First-principles data

LDA on r2SCAN+rVV10 geometries predicts that Ta in place of Hf paired with N in place of O at the 180° domain wall on (100) in polar orthorhombic (Pca21) HfO2 (with the tetragonal pattern reversed and the polar layers in register, charge 0, defect at (0, 0, 0) and (0.25, -0.25, 0.25) of the non-polar parent's cell, 3-fold O site, one defect per 51 Å² of wall) (remark: not checked against measurements) has a magnitude of ΔE between the domains on either side of the wall of 0.000 eV.
PBEsol on r2SCAN+rVV10 geometries gives a vacancy of O at the 180° domain wall on (100) in polar orthorhombic (Pca21) HfO2 (with the tetragonal pattern kept and the polar layers in register, charge +1, defect at (0.25, 0.75, 0.25) of the non-polar parent's cell, 3-fold O site, one defect per 51 Å² of wall) (remark: not checked against measurements; uncorrected for its images' field, which can attract the wall) a magnitude of ΔE between the domains on either side of the wall of 0.004 eV.